First-principles data

CaCoSi in P4/nmm, No. 129 by MACE-MPA-0 (machine-learned potential) (remark: doubtful: it relaxed to a cell whose proportions differ from the given one's by over 8%) → E_f -0.55 eV atom⁻¹